Simulation summary

1. bare Ru(0001), surface Ru atom (bonded to 9 Ru, and to W of the adsorbate; level with the adsorbate-free surface's top heavy atom) beside reacted W(NtBu)2(NMe2)2 (split into C10H24N3W (on Ru) and C2H6N (on Ru)), coverage 0.63 per nm²: PBEsol ΔSCF on r2SCAN+rVV10 geometries (remark: its lab check passed, but had no case like this; other products may be lower) Ru 3d5/2 binding energy (referenced to the Fermi level, calibrated to one measured line) 279.67 eV, binding energy offset of the ruthenium 3d5/2 photoemission peak from the substrate's own peak -0.32 eV
2. bare RuAl(110), surface Ru atom (bonded to 6 Al and 4 Ru, and to O of the adsorbate; 0.1 Å above the adsorbate-free surface's top heavy atom) beside intact adsorbed H2O2, coverage 1.00 per nm²: PBEsol ΔSCF on r2SCAN+rVV10 geometries (remark: its lab check passed, but had no case like this; its calibration, in a metal, may not carry over; at best metastable, as a reacted form is lower) Ru 3d5/2 binding energy (referenced to the Fermi level, calibrated to one measured line) 278.86 eV